Computed values

Cd2 Se1 Te3 Zn2 (space group R3m, no. 160)
functional: Stillinger-Weber (force field)
single-crystal elastic constant C44: 20.47 GPa
largest normal-mode wavenumber at the simulation cell's Brillouin-zone center: 290.2 cm-1
isotropic Poisson ratio (VRH): 0.311
longitudinal wave velocity of the polycrystalline aggregate: 3.714 km s⁻¹
vt (polycrystal): 1.947 km s⁻¹
elastic Debye temperature θD: 209.9 K